Simulation summary

With HSE, we obtain for Ga₄Sb₃As(110) surface (I4̄2m) (Ga₂SbAs-terminated, with Ga beneath, from the bulk band edges) an E_vac − E_VBM of 4.85 eV.
With HSE, we obtain for CaYCuSe₂S(011) surface (Cmcm) (Cu-terminated, with Se beneath, from the bulk band edges) an E_vac − E_VBM of 6.07 eV.